Relaxed structures from a DFT study of Al on Mg's site next to Li on Mg's site in MgO (Fm-3m)

They can include metastable forms and reference structures, such as a clean host or a free molecule. Learned potentials proposed many of the starting structures, and made any amorphous part.

A periodic cell (AlLiMg78O80, charge +1, net moment 1 μB), relaxed in HSE06:
160
Lattice="4.2019 8.4039 -8.4039 8.4039 8.4039 4.2019 8.4039 -8.4039 4.2019" pbc="T T T"
Mg 4.198 6.302 -6.294
O 6.298 6.304 -6.3
Mg 8.406 6.307 -6.301
Mg 6.306 8.413 -6.293
O 8.413 2.091 -4.202
Mg 10.501 2.105 -4.206
Mg 4.199 4.201 -4.198
O 6.303 4.201 -4.202
Mg 8.403 4.203 -4.202
O 10.516 4.19 -4.205
O 4.203 6.317 -4.213
Mg 6.304 6.302 -4.199
O 8.403 6.303 -4.206
Mg 10.504 6.306 -4.207
O 6.289 8.406 -4.212
Mg 8.403 8.407 -4.206
O 10.502 8.407 -4.211
O 8.404 10.507 -4.206
Mg 10.504 10.505 -4.204
O 10.523 12.62 -4.208
O 12.601 0 -2.227
Mg 6.306 0.005 -2.101
O 8.418 0.002 -2.113
Mg 10.504 -0.001 -2.102
Mg 4.176 2.09 -2.104
O 6.303 2.101 -2.099
Mg 8.402 2.105 -2.1
O 10.509 2.102 -2.103
Mg 12.609 2.105 -2.1
O 14.7 2.101 -2.104
O 2.096 2.156 -2.098
O 4.207 4.21 -2.099
Mg 6.299 4.2 -2.1
O 8.408 4.205 -2.098
Mg 10.504 4.203 -2.108
O 12.6 4.192 -2.112
Mg 14.706 4.2 -2.103
O 16.806 4.202 -2.101
O 6.306 6.305 -2.099
Mg 8.4 6.309 -2.107
O 10.503 6.297 -2.111
Mg 12.607 6.309 -2.105
O 14.704 6.302 -2.097
Mg 16.803 6.302 -2.102
Mg 6.311 8.403 -2.095
O 8.4 8.405 -2.106
Mg 10.503 8.409 -2.11
O 12.602 8.404 -2.102
Mg 14.697 8.403 -2.094
O 16.815 8.407 -2.086
Mg 8.408 10.502 -2.099
O 10.506 10.508 -2.104
Mg 12.6 10.501 -2.097
O 14.705 10.513 -2.106
Mg 10.504 12.603 -2.097
O 12.611 12.62 -2.12
Mg 14.707 12.608 -2.092
O 10.506 -4.195 -0.008
Mg 6.308 -2.096 0.002
O 8.407 -2.1 -0.002
Mg 10.504 -2.105 -0.001
O 1.962 -0.005 0.03
Mg 4.186 0.004 -0.029
O 6.307 0.001 -0.002
Mg 8.405 -0.004 -0.002
O 10.52 -0.003 -0.014
Mg 12.608 -0.003 0.018
Mg 2.106 2.096 -0.024
O 4.189 2.09 -0.002
Mg 6.299 2.099 -0.005
O 8.411 2.105 0.004
Mg 10.505 2.084 -0.013
O 12.602 2.091 -0.007
Mg 14.71 2.105 -0.001
Mg 4.197 4.201 -0.003
O 6.308 4.204 0.006
Mg 8.403 4.209 -0.002
O 10.505 4.214 0.021
Mg 12.608 4.206 -0.004
O 14.702 4.204 0.002
Mg 16.807 4.202 -0.001
Mg 6.298 6.306 -0.003
O 8.409 6.317 0.019
Mg 10.505 6.329 -0.046
O 12.596 6.3 0.005
Mg 14.706 6.306 -0.003
O 16.818 6.316 0
Mg 18.899 6.302 0.003
Mg 8.43 8.408 0.014
O 10.491 8.39 -0.018
Mg 12.574 8.405 0.027
O 14.702 8.404 0.001
Mg 16.787 8.406 0.001
O 19.034 8.405 0.004
Mg 10.506 10.493 0.023
O 12.602 10.506 0
Mg 14.698 10.503 0.004
Mg 6.304 -4.203 2.097
O 8.397 -4.206 2.112
Mg 10.506 -4.197 2.099
O 6.298 -2.101 2.097
Mg 8.403 -2.101 2.099
O 10.506 -2.1 2.1
Mg 12.608 -2.103 2.104
O 4.189 0.002 2.084
Mg 6.298 -0.001 2.093
O 8.406 -0.003 2.097
Mg 10.506 -0.013 2.104
O 12.611 -0.003 2.106
Mg 4.197 2.102 2.096
O 6.308 2.109 2.098
Mg 8.395 2.079 2.098
O 10.506 2.074 2.1
Mg 12.619 2.083 2.104
O 14.704 2.103 2.102
Mg 10.513 4.078 2.093
Mg 6.293 4.205 2.097
O 8.437 4.237 2.112
O 12.583 4.212 2.1
Mg 14.715 4.201 2.101
O 16.811 4.2 2.098
O 6.298 6.305 2.106
Mg 8.36 6.336 2.094
O 10.5 6.296 2.103
Mg 12.65 6.326 2.097
O 14.716 6.299 2.1
Mg 16.811 6.3 2.103
O 18.915 6.307 2.093
O 12.619 8.388 2.111
Li 10.512 8.603 2.09
O 8.371 8.4 2.238
O 8.403 -6.433 4.201
Mg 8.405 -4.182 4.197
O 10.49 -4.206 4.208
O 8.402 -2.099 4.201
Mg 10.504 -2.101 4.204
O 12.605 -2.1 4.206
Mg 8.401 -0.003 4.201
O 10.506 -0.003 4.207
Mg 12.606 -0.003 4.207
O 14.719 0.001 4.215
O 8.409 2.105 4.194
Mg 10.504 2.079 4.212
O 12.6 2.105 4.2
Mg 14.709 2.102 4.206
O 16.807 2.09 4.213
Mg 8.404 4.192 4.201
O 10.493 4.235 4.17
Mg 12.607 4.209 4.202
O 14.703 4.205 4.198
Mg 16.812 4.201 4.204
Mg 10.51 6.334 4.244
O 12.585 6.316 4.193
O 8.41 6.432 4.194
Al 8.43 8.409 4.174
Mg 14.695 0.009 6.3
Mg 12.604 2.106 6.303
O 14.707 2.102 6.306
Mg 16.83 2.096 6.296
O 12.6 4.205 6.298

A periodic cell (AlLiMg78O80), relaxed in HSE06:
160
Lattice="4.2019 8.4039 -8.4039 8.4039 8.4039 4.2019 8.4039 -8.4039 4.2019" pbc="T T T"
Mg 4.205 6.301 -6.302
O 6.297 6.303 -6.305
Mg 6.305 8.404 -6.303
O 12.604 1.974 -4.201
O 8.415 2.09 -4.202
Mg 10.503 2.104 -4.206
Mg 4.198 4.198 -4.2
O 6.302 4.202 -4.205
Mg 8.404 4.203 -4.203
O 10.517 4.191 -4.203
O 4.203 6.317 -4.213
Mg 6.305 6.3 -4.203
O 8.403 6.303 -4.207
Mg 10.503 6.305 -4.204
O 6.289 8.404 -4.214
Mg 8.403 8.404 -4.206
O 10.501 8.404 -4.21
Mg 12.604 8.404 -4.202
O 8.403 10.506 -4.207
Mg 10.503 10.503 -4.204
O 10.517 12.618 -4.203
O 12.604 14.835 -4.201
O 12.598 0.001 -2.222
O 8.417 0.001 -2.113
Mg 10.504 0.001 -2.102
Mg 4.169 2.073 -2.106
O 6.308 2.106 -2.102
Mg 8.403 2.105 -2.1
O 10.509 2.098 -2.107
Mg 12.609 2.104 -2.1
O 14.701 2.102 -2.103
O 2.097 2.156 -2.099
O 4.207 4.211 -2.101
Mg 6.299 4.199 -2.101
O 8.404 4.205 -2.103
Mg 10.504 4.208 -2.097
O 12.605 4.191 -2.116
Mg 14.707 4.199 -2.104
O 6.304 6.306 -2.101
Mg 8.408 6.308 -2.099
O 10.503 6.297 -2.108
Mg 12.6 6.31 -2.097
O 14.707 6.302 -2.1
Mg 6.311 8.404 -2.095
O 8.396 8.404 -2.111
Mg 10.504 8.404 -2.099
O 12.607 8.404 -2.106
Mg 14.697 8.404 -2.094
O 16.818 8.404 -2.087
Mg 8.408 10.501 -2.099
O 10.503 10.512 -2.108
Mg 12.6 10.499 -2.097
O 14.707 10.507 -2.1
Mg 10.504 12.601 -2.097
O 12.605 12.618 -2.116
Mg 14.707 12.61 -2.104
O 10.505 -4.194 -0.007
Mg 6.299 -2.097 -0.006
O 8.407 -2.1 -0.001
Mg 10.504 -2.103 -0.002
O 1.959 0.001 0.044
Mg 4.184 0.001 -0.037
O 6.311 0.001 0.001
Mg 8.404 0.001 -0.002
O 10.519 0.001 -0.011
Mg 12.607 0.001 0.016
Mg 2.106 2.081 -0.035
O 4.19 2.09 -0.001
Mg 6.299 2.098 -0.006
O 8.407 2.101 -0.001
Mg 10.504 2.104 -0.002
O 12.606 2.088 -0.011
Mg 14.709 2.105 -0.001
Mg 4.198 4.198 -0.005
O 6.303 4.202 0.001
Mg 8.407 4.207 0.003
O 10.505 4.195 -0.007
Mg 12.602 4.207 0.002
O 14.706 4.203 -0.003
Mg 16.807 4.202 -0.001
Mg 6.306 6.304 0.005
O 8.402 6.315 0.011
Mg 10.507 6.333 0.031
O 12.605 6.3 -0.004
Mg 14.698 6.307 0.004
O 16.819 6.315 0
Mg 18.907 6.301 -0.004
Mg 8.438 8.404 0.017
O 10.493 8.404 -0.044
Mg 12.57 8.404 0.031
O 14.708 8.404 -0.003
Mg 16.789 8.404 0.001
O 19.029 8.404 0.007
Mg 10.507 10.476 0.03
O 12.605 10.509 -0.004
Mg 14.698 10.502 0.003
O 4.202 -4.201 2.1
Mg 6.305 -4.205 2.097
O 8.398 -4.206 2.113
Mg 10.507 -4.203 2.098
Mg 4.197 -2.099 2.095
O 6.301 -2.101 2.098
Mg 8.402 -2.099 2.099
O 10.506 -2.098 2.1
Mg 12.609 -2.102 2.104
O 4.19 0.001 2.085
Mg 6.298 0.001 2.092
O 8.408 0.001 2.098
Mg 10.506 0.001 2.104
O 12.61 0.001 2.105
Mg 4.197 2.1 2.095
O 6.301 2.102 2.098
Mg 8.402 2.1 2.099
O 10.506 2.099 2.1
Mg 12.609 2.103 2.104
O 14.708 2.099 2.101
O 4.202 4.202 2.1
Mg 6.305 4.206 2.097
O 8.398 4.207 2.113
Mg 10.507 4.204 2.098
O 12.611 4.194 2.101
Mg 14.703 4.207 2.101
O 16.808 4.2 2.099
O 10.501 6.249 2.103
O 6.303 6.303 2.106
Mg 8.438 6.324 2.095
Mg 12.573 6.332 2.096
O 14.712 6.299 2.1
Mg 16.807 6.3 2.102
O 18.913 6.307 2.095
Li 10.523 8.405 2.081
O 12.647 8.404 2.109
Mg 14.7 8.404 2.099
O 8.358 8.404 2.241
Mg 8.407 -4.185 4.198
O 10.492 -4.206 4.207
O 8.403 -2.098 4.2
Mg 10.504 -2.099 4.204
O 12.606 -2.099 4.205
O 10.509 0.001 4.205
Mg 12.608 0.001 4.206
O 14.719 0.001 4.213
O 8.403 2.099 4.2
Mg 10.504 2.1 4.204
O 12.606 2.1 4.205
Mg 14.71 2.101 4.207
O 16.805 2.09 4.213
Mg 8.407 4.186 4.198
O 10.492 4.207 4.207
Mg 12.602 4.207 4.197
O 14.707 4.203 4.203
Mg 16.811 4.198 4.205
Mg 10.51 6.324 4.166
O 12.594 6.315 4.201
Al 8.436 8.404 4.168
Mg 12.605 -2.103 6.302
Mg 14.705 0.001 6.301
Mg 12.605 2.104 6.302
O 14.707 2.102 6.307
Mg 16.842 2.081 6.296

A periodic cell (AlLiMg78O80, charge +1, net moment 1 μB), relaxed in DD-r2SCAN (33.3% exact exchange):
160
Lattice="4.1658 8.3316 -8.3316 8.3316 8.3316 4.1658 8.3316 -8.3316 4.1658" pbc="T T T"
Mg 4.16 6.247 -6.236
O 6.243 6.251 -6.241
Mg 8.336 6.253 -6.243
Mg 6.252 8.342 -6.237
O 8.341 2.074 -4.165
Mg 10.41 2.088 -4.169
Mg 4.163 4.164 -4.161
O 6.249 4.166 -4.165
Mg 8.331 4.167 -4.165
O 10.425 4.154 -4.167
Mg 6.25 6.248 -4.161
O 8.331 6.25 -4.169
O 4.167 6.262 -4.175
Mg 10.414 6.252 -4.17
O 6.235 8.335 -4.174
Mg 8.331 8.335 -4.168
O 10.411 8.335 -4.173
Mg 12.494 8.329 -4.165
O 8.331 10.417 -4.169
Mg 10.413 10.415 -4.166
O 10.431 12.512 -4.171
O 12.494 0 -2.206
Mg 6.25 0.009 -2.082
O 8.345 0.003 -2.094
Mg 10.413 -0.001 -2.083
O 2.078 2.141 -2.079
Mg 4.144 2.071 -2.085
O 6.251 2.086 -2.081
Mg 8.33 2.088 -2.081
O 10.42 2.084 -2.084
Mg 12.501 2.088 -2.08
O 14.572 2.083 -2.085
O 4.171 4.174 -2.08
Mg 6.245 4.164 -2.081
O 8.337 4.17 -2.078
Mg 10.413 4.166 -2.089
O 12.491 4.157 -2.091
Mg 14.579 4.164 -2.084
O 16.661 4.166 -2.081
O 10.412 6.244 -2.095
O 14.578 6.248 -2.078
Mg 16.657 6.248 -2.084
O 6.252 6.251 -2.08
Mg 8.327 6.255 -2.088
Mg 12.5 6.256 -2.087
Mg 6.257 8.332 -2.076
O 8.327 8.333 -2.086
Mg 10.413 8.341 -2.089
O 12.494 8.333 -2.083
Mg 14.57 8.331 -2.074
O 16.67 8.335 -2.068
Mg 8.335 10.412 -2.08
O 10.415 10.42 -2.086
Mg 12.492 10.411 -2.078
O 14.579 10.422 -2.086
Mg 16.661 10.42 -2.082
Mg 10.414 12.494 -2.078
O 12.502 12.512 -2.1
Mg 14.58 12.497 -2.073
Mg 10.415 6.279 -0.062
O 10.416 -4.158 -0.007
Mg 6.254 -2.077 0.004
O 8.334 -2.082 0
Mg 10.413 -2.086 0
O 1.949 -0.009 0.028
Mg 4.147 0.005 -0.03
O 6.252 0.001 -0.001
Mg 8.332 -0.003 -0.001
O 10.429 -0.003 -0.013
Mg 12.499 -0.003 0.017
Mg 2.089 2.079 -0.022
O 4.153 2.074 0
Mg 6.245 2.081 -0.004
O 8.339 2.088 0.006
Mg 10.414 2.066 -0.013
O 12.493 2.074 -0.005
Mg 14.583 2.088 0
Mg 4.16 4.165 -0.003
O 6.253 4.169 0.008
Mg 8.331 4.174 0
O 10.414 4.183 0.029
Mg 12.497 4.172 -0.001
O 14.575 4.169 0.003
Mg 16.662 4.166 0
O 12.486 6.247 0.007
Mg 18.734 6.247 0.005
Mg 6.241 6.252 -0.004
O 8.338 6.262 0.021
Mg 14.581 6.254 -0.004
O 16.673 6.262 0.001
Mg 8.36 8.337 0.018
O 10.402 8.319 -0.017
Mg 12.465 8.335 0.029
O 14.577 8.333 0.002
Mg 16.644 8.335 0.002
O 18.87 8.332 0.003
Mg 10.416 10.403 0.02
O 12.495 10.418 -0.001
Mg 14.572 10.413 0.005
Mg 6.249 -4.167 2.08
O 8.324 -4.169 2.094
Mg 10.416 -4.16 2.081
O 6.244 -2.083 2.08
Mg 8.33 -2.082 2.083
O 10.415 -2.082 2.083
Mg 12.499 -2.085 2.086
O 4.152 0.001 2.067
Mg 6.242 0 2.076
O 8.332 -0.003 2.08
Mg 10.415 -0.014 2.087
O 12.503 -0.003 2.088
O 10.415 2.05 2.083
Mg 4.161 2.084 2.079
O 6.252 2.09 2.081
Mg 8.319 2.061 2.082
Mg 12.511 2.065 2.087
O 14.576 2.087 2.085
Mg 10.419 4.02 2.079
Mg 6.238 4.166 2.08
O 8.365 4.201 2.095
O 12.467 4.182 2.083
Mg 14.588 4.165 2.084
O 16.665 4.165 2.081
O 14.592 6.246 2.083
Mg 16.666 6.247 2.086
O 6.24 6.251 2.089
Mg 8.269 6.276 2.076
O 10.407 6.255 2.089
Mg 12.558 6.278 2.08
O 18.752 6.253 2.075
O 12.511 8.319 2.093
Li 10.432 8.555 2.063
O 8.302 8.323 2.216
O 10.402 4.201 4.133
Al 8.36 8.336 4.136
O 8.332 -6.376 4.165
O 10.4 -4.169 4.173
Mg 8.333 -4.148 4.162
O 8.33 -2.081 4.165
Mg 10.413 -2.082 4.169
O 12.496 -2.082 4.17
O 10.416 -0.003 4.172
Mg 12.497 -0.003 4.171
O 14.592 0.001 4.18
O 8.336 2.088 4.159
Mg 10.413 2.062 4.18
O 12.491 2.088 4.164
Mg 14.583 2.085 4.171
O 16.662 2.074 4.177
Mg 8.331 4.158 4.166
Mg 12.497 4.174 4.165
O 14.575 4.17 4.162
Mg 16.667 4.165 4.169
Mg 10.42 6.276 4.228
O 12.475 6.262 4.157
O 8.339 6.373 4.158
Mg 14.567 0.011 6.245
Mg 16.685 2.079 6.241
O 12.491 4.17 6.244
O 14.581 2.084 6.253

A periodic cell (AlLiMg78O80), relaxed in DD-r2SCAN (33.3% exact exchange):
160
Lattice="4.1658 8.3316 -8.3316 8.3316 8.3316 4.1658 8.3316 -8.3316 4.1658" pbc="T T T"
O 6.243 6.249 -6.25
Mg 4.169 6.245 -6.246
Mg 6.252 8.332 -6.246
O 12.495 1.958 -4.164
O 8.342 2.072 -4.165
Mg 10.412 2.086 -4.169
Mg 4.162 4.161 -4.163
O 6.248 4.166 -4.168
Mg 8.331 4.166 -4.166
O 10.426 4.154 -4.166
Mg 6.251 6.246 -4.166
O 8.331 6.248 -4.17
O 4.166 6.262 -4.176
Mg 10.413 6.25 -4.167
O 6.235 8.332 -4.177
Mg 8.331 8.332 -4.169
O 10.411 8.332 -4.172
Mg 12.496 8.332 -4.165
O 8.331 10.415 -4.169
Mg 10.413 10.413 -4.167
O 10.426 12.509 -4.166
O 12.495 14.705 -4.164
O 12.49 0 -2.2
O 8.344 0 -2.094
Mg 10.413 0 -2.082
O 2.079 2.136 -2.08
Mg 4.134 2.054 -2.087
O 6.254 2.087 -2.083
Mg 8.33 2.086 -2.081
O 10.419 2.079 -2.088
Mg 12.501 2.087 -2.08
O 14.575 2.083 -2.084
O 4.17 4.174 -2.083
Mg 6.245 4.162 -2.082
O 8.332 4.168 -2.084
Mg 10.413 4.171 -2.078
O 12.497 4.154 -2.096
Mg 14.58 4.163 -2.085
O 10.413 6.243 -2.089
O 14.581 6.247 -2.081
O 6.25 6.251 -2.082
Mg 8.335 6.253 -2.079
Mg 12.492 6.254 -2.078
Mg 6.256 8.332 -2.076
O 8.324 8.332 -2.091
Mg 10.413 8.332 -2.081
O 12.499 8.332 -2.087
Mg 14.571 8.332 -2.076
O 16.673 8.332 -2.069
Mg 8.335 10.41 -2.079
O 10.413 10.421 -2.089
Mg 12.492 10.409 -2.078
O 14.581 10.416 -2.081
Mg 10.413 12.492 -2.078
O 12.497 12.509 -2.096
Mg 14.58 12.501 -2.085
O 10.414 -4.159 -0.006
Mg 6.245 -2.079 -0.005
O 8.334 -2.082 0
Mg 10.414 -2.086 -0.001
O 1.945 0 0.045
Mg 4.145 0 -0.036
O 6.255 0 0.002
Mg 8.331 0 -0.001
O 10.428 0 -0.01
Mg 12.499 0 0.014
Mg 2.089 2.064 -0.034
O 4.154 2.072 0.001
Mg 6.245 2.079 -0.005
O 8.334 2.082 0
Mg 10.414 2.086 -0.001
O 12.498 2.07 -0.01
Mg 14.583 2.086 0
Mg 4.162 4.161 -0.004
O 6.249 4.165 0.001
Mg 8.335 4.17 0.004
O 10.414 4.159 -0.006
Mg 12.493 4.17 0.003
O 14.58 4.166 -0.002
Mg 16.663 4.165 0
Mg 6.252 6.249 0.005
O 12.497 6.245 -0.003
Mg 18.743 6.245 -0.003
O 8.329 6.259 0.011
Mg 10.416 6.278 0.031
Mg 14.572 6.252 0.004
O 16.674 6.259 0.001
Mg 8.365 8.332 0.02
O 10.403 8.332 -0.043
Mg 12.463 8.332 0.031
O 14.582 8.332 -0.003
Mg 16.647 8.332 0.002
O 18.863 8.332 0.007
Mg 10.416 10.385 0.031
O 12.497 10.418 -0.003
Mg 14.572 10.411 0.004
O 4.166 -4.165 2.083
Mg 6.25 -4.169 2.08
O 8.326 -4.17 2.095
Mg 10.417 -4.166 2.08
Mg 4.161 -2.081 2.078
O 6.246 -2.083 2.081
Mg 8.33 -2.082 2.082
O 10.416 -2.08 2.083
Mg 12.5 -2.084 2.086
O 4.154 0 2.069
Mg 6.244 0 2.075
O 8.335 0 2.081
Mg 10.415 0 2.087
O 12.501 0 2.087
Mg 4.161 2.081 2.078
O 6.246 2.084 2.081
Mg 8.33 2.082 2.082
O 10.416 2.081 2.083
Mg 12.5 2.084 2.086
O 14.581 2.081 2.083
O 4.166 4.165 2.083
Mg 6.25 4.169 2.08
O 8.326 4.17 2.095
Mg 10.417 4.167 2.081
O 12.502 4.158 2.083
Mg 14.576 4.17 2.084
O 16.664 4.164 2.082
O 6.249 6.249 2.088
O 10.41 6.195 2.086
O 14.585 6.245 2.083
Mg 16.662 6.245 2.085
Mg 8.365 6.268 2.076
Mg 12.465 6.277 2.079
O 18.75 6.252 2.078
Li 10.435 8.331 2.061
O 12.537 8.332 2.091
Mg 14.574 8.332 2.082
O 8.285 8.332 2.22
Mg 10.42 6.268 4.132
Al 8.364 8.332 4.133
Mg 8.334 -4.152 4.163
O 10.402 -4.17 4.171
O 8.331 -2.081 4.165
Mg 10.414 -2.082 4.169
O 12.497 -2.082 4.169
O 10.418 0 4.169
Mg 12.499 0 4.17
O 14.592 0 4.178
O 8.331 2.081 4.165
Mg 10.414 2.082 4.169
O 12.497 2.082 4.169
Mg 14.583 2.082 4.171
O 16.66 2.072 4.177
Mg 8.334 4.152 4.163
O 10.402 4.17 4.171
Mg 12.494 4.17 4.162
O 14.58 4.167 4.167
Mg 16.666 4.161 4.17
O 12.486 6.259 4.166
Mg 12.496 -2.086 6.248
Mg 14.577 0 6.246
Mg 12.496 2.086 6.248
Mg 16.696 2.064 6.242
O 14.581 2.083 6.254

A periodic cell (AlLiMg78O80), relaxed in r2SCAN:
160
Lattice="4.2038 8.4076 -8.4076 8.4076 8.4076 4.2038 8.4076 -8.4076 4.2038" pbc="T T T"
Mg 4.207 6.302 -6.303
O 6.3 6.306 -6.307
Mg 6.309 8.408 -6.303
O 12.61 1.976 -4.203
O 8.418 2.091 -4.203
Mg 10.507 2.105 -4.207
Mg 4.2 4.199 -4.201
O 6.305 4.203 -4.206
Mg 8.407 4.204 -4.204
O 10.521 4.192 -4.204
O 4.204 6.319 -4.214
Mg 6.308 6.303 -4.204
O 8.407 6.305 -4.208
Mg 10.508 6.308 -4.205
O 6.292 8.408 -4.215
Mg 8.407 8.408 -4.207
O 10.506 8.408 -4.211
Mg 12.61 8.408 -4.203
O 8.407 10.51 -4.208
Mg 10.508 10.508 -4.205
O 10.521 12.623 -4.204
O 12.61 14.839 -4.203
O 12.603 0 -2.22
O 8.42 0 -2.113
Mg 10.508 0 -2.101
Mg 4.171 2.073 -2.106
O 6.311 2.106 -2.102
Mg 8.406 2.105 -2.1
O 10.514 2.098 -2.107
Mg 12.615 2.105 -2.099
O 14.708 2.102 -2.103
O 2.098 2.156 -2.099
O 4.208 4.212 -2.101
Mg 6.301 4.2 -2.101
O 8.408 4.206 -2.102
Mg 10.508 4.209 -2.097
O 12.611 4.192 -2.115
Mg 14.713 4.2 -2.104
O 6.307 6.308 -2.101
Mg 8.412 6.31 -2.098
O 10.508 6.299 -2.108
Mg 12.606 6.312 -2.097
O 14.714 6.305 -2.1
Mg 6.313 8.408 -2.095
O 8.4 8.408 -2.11
Mg 10.508 8.408 -2.1
O 12.613 8.408 -2.106
Mg 14.704 8.408 -2.095
O 16.825 8.408 -2.088
Mg 8.412 10.505 -2.098
O 10.508 10.516 -2.108
Mg 12.606 10.504 -2.097
O 14.714 10.511 -2.1
Mg 10.508 12.606 -2.097
O 12.611 12.623 -2.115
Mg 14.713 12.615 -2.104
O 10.509 -4.197 -0.006
Mg 6.302 -2.098 -0.005
O 8.41 -2.101 0
Mg 10.509 -2.105 -0.001
O 1.962 0 0.046
Mg 4.184 0 -0.036
O 6.313 0 0.002
Mg 8.407 0 -0.001
O 10.523 0 -0.01
Mg 12.613 0 0.015
Mg 2.108 2.083 -0.034
O 4.192 2.091 0
Mg 6.302 2.098 -0.005
O 8.41 2.101 0
Mg 10.509 2.105 -0.001
O 12.612 2.089 -0.01
Mg 14.716 2.105 0
Mg 4.2 4.199 -0.004
O 6.306 4.203 0.002
Mg 8.411 4.208 0.004
O 10.509 4.197 -0.006
Mg 12.607 4.209 0.003
O 14.713 4.204 -0.002
Mg 16.815 4.203 0
Mg 6.309 6.306 0.005
O 8.405 6.317 0.011
Mg 10.511 6.335 0.031
O 12.611 6.302 -0.003
Mg 14.705 6.309 0.004
O 16.826 6.316 0.001
Mg 18.914 6.303 -0.003
Mg 8.442 8.408 0.019
O 10.498 8.408 -0.043
Mg 12.576 8.408 0.031
O 14.715 8.408 -0.003
Mg 16.798 8.408 0.002
O 19.035 8.408 0.008
Mg 10.511 10.48 0.031
O 12.611 10.513 -0.003
Mg 14.705 10.506 0.004
O 4.204 -4.203 2.102
Mg 6.307 -4.207 2.099
O 8.402 -4.208 2.114
Mg 10.512 -4.205 2.1
Mg 4.199 -2.1 2.097
O 6.303 -2.102 2.1
Mg 8.406 -2.1 2.101
O 10.511 -2.099 2.102
Mg 12.614 -2.103 2.106
O 4.192 0 2.087
Mg 6.301 0 2.094
O 8.411 0 2.1
Mg 10.51 0 2.106
O 12.615 0 2.106
Mg 4.199 2.1 2.097
O 6.303 2.102 2.1
Mg 8.406 2.101 2.101
O 10.511 2.099 2.102
Mg 12.614 2.103 2.106
O 14.714 2.1 2.103
O 4.204 4.203 2.102
Mg 6.308 4.207 2.099
O 8.402 4.208 2.114
Mg 10.512 4.205 2.1
O 12.616 4.196 2.102
Mg 14.709 4.208 2.103
O 16.816 4.202 2.101
O 6.306 6.306 2.107
Mg 8.441 6.325 2.096
O 10.505 6.251 2.105
Mg 12.579 6.335 2.098
O 14.719 6.302 2.102
Mg 16.814 6.302 2.104
O 18.921 6.309 2.097
Li 10.529 8.408 2.081
O 12.652 8.408 2.11
Mg 14.707 8.408 2.101
O 8.361 8.408 2.241
Mg 8.41 -4.189 4.201
O 10.497 -4.208 4.21
O 8.407 -2.1 4.203
Mg 10.509 -2.101 4.207
O 12.611 -2.101 4.207
O 10.513 0 4.207
Mg 12.613 0 4.208
O 14.725 0 4.216
O 8.407 2.1 4.203
Mg 10.509 2.101 4.207
O 12.611 2.101 4.207
Mg 14.717 2.101 4.209
O 16.813 2.091 4.215
Mg 8.41 4.189 4.201
O 10.497 4.208 4.21
Mg 12.608 4.208 4.2
O 14.713 4.205 4.205
Mg 16.818 4.199 4.208
Mg 10.515 6.325 4.169
O 12.6 6.317 4.204
Al 8.441 8.408 4.17
Mg 12.611 -2.105 6.306
Mg 14.71 0 6.303
Mg 12.611 2.105 6.306
O 14.714 2.102 6.311
Mg 16.849 2.083 6.299
